We ran DFT-HSE06 on Cu2InBS4 [No. 82] and found that its calculated minimum direct band gap is 2.48 eV.

When BaPbTi2O6 [No. 38] is calculated with G0W0 from r2SCAN, the calculated E_g (G0W0) is 3.64 eV.